compound	symmetry	case	functional	remark	result
BiSbTe3	P2/m, No. 10	tantalum-for-bismuth substitution (Ta_Bi), ordered structure, atoms exchanged with the bulk elements	HSE06	an unsure finite-size correction; a hybrid suits this metal reservoir poorly; not checked against measurements	formation energy with Fermi level in mid gap 0.29 eV; most stable charge with Fermi level in mid gap 2 e; formation energy with Fermi level at valence band top (charge +2) -0.32 eV; formation energy with Fermi level at valence band top (charge +1) 0.07 eV; formation energy with Fermi level at valence band top (charge 0) 0.56 eV
bare (0001) face of ruthenium	-	RuO4 adsorbed on a full inhibitor layer of methanesulfonic acid (bound by MeSO3H → CH3SO3* + ½ H2; 5.7 per nm²), surface cell area 1.57 nm²	optB88-vdW//r2SCAN+rVV10	not checked against measurements; the adsorbed precursor is ionized, so this holds only at about one per cell	molecular adsorption energy (negative if bound) -1.64 eV
Si(OEt)4 adsorbed on bare rutile SnO2(110)	-	intact molecule, surface coverage 0.78 nm^-2	r2SCAN+rVV10	at best metastable, as a reacted form is lower in r2SCAN+rVV10	net Bader charge on the adsorbate 0.13 e; vacuum level shift on adsorption -1.26 eV
CuAl2	I4/mcm	free-standing 1.35 nm diameter [110] nanowire, 84 atoms per repeat, as Al56Cu28	RPBE on rescaled r2SCAN geometries	not checked against measurements	excess energy over the bulk crystal (0 K) 0.315 eV/atom; excess energy per nominal surface area (0 K) 1.14 J/m²